Calculated properties

crystal & symmetry & theory & enthalpy of formation [eV/atom] \\
\hline
rhombohedral Ni2 O6 Pb1 Sn1 & R3, #146 & r2SCAN meta-GGA & -1.27 \\